Task: estimate the HSE06 on r²SCAN geometries result for an O atom (bonded to 1 In and 2 Ga; 2.79 Å from the defect) at an O vacancy holding one H (charge -1; as H on metal; the missing O was bonded to 1 In and 2 Ga; nearest metals In at 1.9 Å, Ga at 2.0 Å, Ga at 2.8 Å, Ga at 3.5 Å and Ga at 3.6 Å) in amorphous oxide of In and Ga in the atomic ratio 1:5 (remark: such values missed their lab check; a learned potential made the glass; it may ionize in a larger cell; metals trap two of the electrons, and in HSE06 such forms are almost never as stable as charge +1).
Answer: NQCC C_Q for ¹⁷O 6.00 MHz

Q: What does r²SCAN on HSE06 geometries give for Rh on Si's site in 3C-SiC (F-43m) (3C polytype, charge 0, spin 1/2, about C3v symmetry)?
A: The combined contribution of all carbon atoms to the net spin magnetisation is 0.43 electrons, the combined contribution of all rhodium atoms to the net spin magnetisation is 0.25 electrons and the combined contribution of all silicon atoms to the net spin magnetisation is 0.32 electrons.

Task: estimate the DLPNO-CCSD(T)/CBS//B3LYP-D4 plus ωB97M-V/SMD solvation result for Ge–Si bond cleavage in GeH₂F-SiH₃ (a cluster model of SiGe) by HF in aqueous solution (with 3 extra water molecules treated explicitly, 1 mol L⁻¹ etchant, direct pathway involving no adduct) (remark: this method missed its lab check; the change with temperature is unreliable; ωB97M-V's barriers for Ge and SiGe are far above those from measured etch rates).
Answer: log10(k_Eyring/s⁻¹) per bond at 80 °C with 1 mol/L etchant -14.2

Task: estimate the DFT (r2SCAN) result for an O atom (neighbours Ga at 1.89 Å (which has 4 O), Zn at 1.92 Å (4 O), Zn at 2.04 Å (4 O); 3.27 Å from the defect) at interstitial H (charge -1; as H on metal; nearest metals In at 1.8 Å, In at 1.9 Å, Zn at 2.7 Å, Zn at 3.4 Å and In at 3.4 Å) in In-Ga-Zn oxide (amorphous, 5:1:3 metal atomic ratio) (remark: such values missed their lab check; a learned potential made the glass; usually not the lowest form at this charge; includes a lasting rearrangement of the glass).
Answer: NQCC C_Q for ¹⁷O 4.12 MHz and η (EFG) 0.47

Q: What does DD-RSH-CAM give for iron on the magnesium site in MgZnSe₂ (P-4m2) (alloy with ordered site occupancies)?
A: The Fe–Se nearest-neighbour bond length for charge +1 is 2.45 Å, the Fe displacement from the ideal lattice site, charge state +1 is 0.01 Å, the Fe–Se nearest-neighbour bond length for charge 0 is 2.53 Å and the Fe displacement from the ideal lattice site, charge state 0 is 0.01 Å.

Q: What does r²SCAN on HSE06 geometries give for zirconium on the hafnium site complexed with the oxygen vacancy in polar orthorhombic hafnium(IV) oxide (Pca2₁) (charge -1, spin 1/2, on the O site with 4 Hf at a mean 2.18 Å, about C1 symmetry, nucleus: O with 2 Hf at 2.01 to 2.08 Å and 1 Zr at 2.21 Å, 2.21 Å from the atom with the most spin) (remark: the electron may be partly the host's own)?
A: The ¹⁷O NQCC is 1.73 MHz and the net unpaired spin inside the atomic Voronoi polyhedron is 0.053 electrons.

Q: What does PBEsol + non-self-consistent spin-orbit coupling on rescaled r²SCAN geometries give for a freestanding nanowire (growth direction [100], diameter 0.46 nm) of columbium (Nb) (Im-3m) (longitudinal transport at 300 K, 3 atoms per period) (remark: not checked against measurements; functionals differ widely on its moments)?
A: The ballistic Landauer conductance is 3.74 G₀, the conductance per unit cross-section in the ballistic limit is 1.79 ×10¹⁵ S/m², the bulk-normalized ballistic conductance per area is 0.906 and the fraction of bulk conductivity at the same constant scattering time is 0.812.

Q: What does rev-vdW-DF2 with spin-orbit coupling give for AbA BcB-stacked Janus bilayer WSSe (S-W-Se/Se-W-S) (vertical pressure Pz = 8 GPa, site labels in bottom-up order, uppercase anions) (remark: not checked against measurements)?
A: The K-point splitting of the top two valence bands is 159 meV and the ⟨φ⟩_top − ⟨φ⟩_bottom (layer averages of the electrostatic potential at the atoms) is -102.4 mV.

Task: estimate the rev-vdW-DF2 result for Al(CH₃CH(CH₂)CH₃)2(acac)* on Al–Ru-terminated RuAl(110) (acac: acetylacetonate).
Answer: d(H_ads–Ru_surf), shortest 1.86 Å, d(C_ads–Ru_surf), shortest 2.16 Å, d(O_ads–Al_surf), shortest 1.91 Å, d(C_ads–Al_surf), shortest 2.53 Å, d_max(Al-C) within the adsorbate 1.98 Å and maximum C-C bond length within the adsorbate 1.55 Å

Task: estimate the DFT (PBEsol) result for the band of the O-H stretch of weakly hydrogen-bonded OH bonded to two Al (2 modes per cell) at the reacting site before the step O-H* + (O)2MoF4* → (O)3MoF3* + HF (earlier: MoF6 binds at O-H and loses F as HF, then the grafted group loses F as HF to another O-H) on hydroxylated α-Al2O3(0001), with 15.3 bridging OH per nm² (1.4 nm² cell) (remark: not checked against measurements).
Answer: IR band intensity per simulation cell (electric field along the surface normal) 40 km/mol

Task: estimate the r²SCAN with semicore states result for an O atom (bonded to 1 In, 1 Ga and 1 Zn at 1.83 to 2.13 Å) in In-Ga-Zn oxide (amorphous, 1:2:1 metal atomic ratio) (undefected host, quenched structure no. 6) (remark: such values missed their lab check; a learned potential made the glass).
Answer: NQCC C_Q for ¹⁷O 4.77 MHz

Task: estimate the CCSD(T)//ωB97X-D3(BJ) result for the gas-phase dissociation CoH(chd) → CoH + chd (chd: 1,3-cyclohexadiene) (remark: not checked against measurements; spin-contaminated).
Answer: D_0 1.99 eV

Task: estimate the r²SCAN-D4//ωB97X-D3(BJ) result for the addition reaction RuOF₄ + NH₃ → Ru(NH₂)(OH)F₄ in the gas phase (remark: not checked against measurements; spin-contaminated).
Answer: heat of reaction ΔH at 298 K -47.1 kJ mol⁻¹

Task: estimate the r²SCAN ΔSCF on r²SCAN+rVV10 geometries result for a surface Si atom (bonded to 3 Si, and to Cl of the adsorbate; 0.3 Å above the adsorbate-free surface's top heavy atom) beside reacted BCl3 (split into BCl2 (on Si) and Cl (on Si)) on bare Si(111), with adatoms and rest atoms (2×2) (surface concentration Γ = 0.65 nm⁻²) (remark: its lab check passed, but had no case like this; the real surface's full reconstruction is left out; other products may be lower).
Answer: Si 2p3/2 BE (vs. E_vac of the adsorbate-free surface, one-point calibration to experiment) 105.28 eV, EB(Si 2p3/2) − EB(substrate Si 2p3/2) 1.20 eV, initial-state contribution to the substrate-referenced silicon 2p3/2 binding-energy shift 1.26 eV and relaxation contribution to the Si 2p3/2 chemical shift with respect to the substrate peak -0.06 eV

Task: estimate the r²SCAN+rVV10 result for a Cl atom (in ClF2; bonded to 2 F, and to O of the surface) of reacted ClF3 (split into ClF2 (on O) and F (on Ti)) on clean anatase TiO₂(101) surface (surface concentration Γ = 0.86 nm⁻²) (remark: other products may be lower).
Answer: minimum bond distance r_min(Cl–F) 1.64 Å, maximum bond distance r_max(Cl–F) 1.73 Å, d(Cl–O_surf) 1.80 Å and height h above the top non-H atom of the adsorbate-free slab 1.7 Å

Task: estimate the result of a collision-limit estimate on ωB97M-V//PBE0-D3(BJ) for the gas-phase reaction Ti(NMe2)(OMe)3 → Ti(OMe)3 + NMe2 (remark: not checked against measurements; unsure, as CCSD(T) disagrees).
Answer: upper limit of log10 k∞ (k∞ in s⁻¹) at 200 °C -10.3, upper limit of log10 k∞ (k∞ in s⁻¹) at 300 °C -5.0 and upper limit of log10 k∞ (k∞ in s⁻¹) at 400 °C -1.3

Q: What does r²SCAN with semicore states give for an O atom (bonded to 4 Zn at 1.94 to 1.98 Å) in amorphous oxide of Ga and Zn in the atomic ratio 1:5 (undefected host, quenched structure no. 4) (remark: such values missed their lab check; a learned potential made the glass)?
A: The NQCC C_Q for ¹⁷O is -1.84 MHz.

Task: estimate the DFT (r2SCAN) result for Cu at the Σ5 (310)[001] symmetric tilt grain boundary in bcc W (substituting for W, 3.15 solute atoms per nm²).
Answer: minimum Cu-W distance 2.53 Å, Bader charge of the Cu solute -0.42 e and Δδn (normal expansion, relative to clean GB) -0.13 Å

Q: What does DD-PBE0 on HSE06 geometries give for Hf on Ga's site next to Zn on Ga's site in β-Ga2O3 (C2/m) (charge +1, spin 1/2, on the Ga site with 4 O at a mean 1.84 Å and the Ga site with 6 O at a mean 2.00 Å, about C1 symmetry, nucleus: Ga with 4 O at 1.82 to 1.87 Å, 3.19 Å from the atom with the most spin)?
A: The net unpaired spin inside the atomic Voronoi polyhedron is -0.003 electrons.

Q: What does DFT (PBEsol) give for Sn-doped wurtzite ZnO with Sn on 4.17% of cation sites and charge-compensating vacancies on 4.17% of cation sites (zero stress, single Zn₄₄Sn₂O₄₈ SQS, homogeneous polarization switching via the nonpolar h-BN-like phase) (remark: the same calculation in r2SCAN+rVV10 missed its lab check; real films switch at far lower fields)?
A: The theoretical intrinsic coercivity from the steepest slope of the polarization-reversal path, forward is 11.4 MV/cm and the homogeneous-switching coercive field from the path's steepest slope, backward is 12.3 MV/cm.

Task: estimate the ωB97M-V/SMD//B3LYP-D4 result for the aqueous cleavage of the Si-C bond of Si(CH3)(OH)2-CH3 (a cluster model of a low-k organosilicate) by F⁻ (3 further explicit waters, etchant at 1 mol/L, associative path) (remark: this method missed its lab check).
Answer: gas-phase electronic term ΔE‡_gas of the Gibbs energy of activation at 25 °C 11.1 kJ mol⁻¹, solvation contribution to the Gibbs free energy of activation (implicit solvent, 25 °C) 95.7 kJ mol⁻¹, ΔZPVE term in ΔG‡ (25 °C) 2.2 kJ mol⁻¹, thermal enthalpy contribution to the Gibbs free energy of activation at 25 °C -3.4 kJ mol⁻¹ and −TΔS‡ at 25 °C 61.1 kJ mol⁻¹

Q: What does ωB97M(2) with measured sublimation enthalpies and rev-vdW-DF2's formation energy of the solid give for the reaction Ti(N(CH3)2)2Cl2(g) + 3 SiH2I2(g) → TiSi2(s) + 2 CH3NCH2(g) + SiCl2(g) + H2(g) + 6 HI(g) (remark: the same calculation in ωB97M-V missed its lab check)?
A: The enthalpy change of the reaction at 298 K is 7.31 eV.

Task: estimate the RPBE//rev-vdW-DF2 result for the reaction SiH3CH3* → CH3* + SiH3* on Ni-terminated δ-Ni2Si(100) (axes b < a < c) precovered with 13.4 Si per nm² (slab area 1.05 × 10⁻¹⁴ cm² per cell) (remark: not checked against measurements; the surface itself rearranges).
Answer: surface reaction energy ΔE, each adsorbate in its own cell -1.34 eV

Task: estimate the r²SCAN with half a core hole result for an O atom (neighbours Zn at 1.95 Å (which has 4 O), Zn at 1.96 Å (4 O), Zn at 2.06 Å (4 O), Zn at 2.10 Å (4 O)) in amorphous oxide of In and Zn in the atomic ratio 1:5 (sample 2, generated by quenching, no defect introduced, smeared by 1 eV, energy axis anchored to the peak position measured for ZnO) (remark: not checked against measurements; a learned potential made the glass).
Answer: peak absorption cross section at the oxygen K edge (1st peak out of 3) 1.16 Mb, oxygen K-edge photoabsorption cross section at peak 2 of 3 1.28 Mb and absolute height of the 3rd of 3 oxygen K-edge absorption peaks 0.52 Mb